With harmonic transition-state theory on RPBE//rev-vdW-DF2, we obtain for the carbon-depositing step CCCCC* → CCCC* + C* on the (211) face of iridium a log10 of the forward rate constant in s⁻¹ (200 °C) of -2.5, a log10 of the forward rate constant in s⁻¹ (300 °C) of 0.2, a log10 of the forward rate constant in s⁻¹ (400 °C) of 2.0 and a log10 of the backward rate constant in s⁻¹ (300 °C, per site at unit coverages) of -0.2.
Calculations on randomly located oxygen interstitial defects (O_i) in aluminum (Fm$\bar{3}$m, cubic) (defect-to-lattice-site ratio 2.9:100) with r²SCAN on PBEsol geometries yield a rough share of the projected density of states at the Fermi level (on Al) of 98 % and a rough share of the projected density of states at the Fermi level (on O) of 2 %.